DFT results

Calculations on the reaction MoCl5 → MoCl5* (between the inhibitors) at a full inhibitor layer of aniline (bound by aniline → C6H6N* + ½ H2; 4.5 per nm²) on TiN(100) (clean surface) (1.78 nm² supercell) with rev-vdW-DF2//r2SCAN+rVV10 (remark: not checked against measurements; the top may be a constrained point on the way into the layer) yield a TS energy relative to separated reactants of 0.54 eV.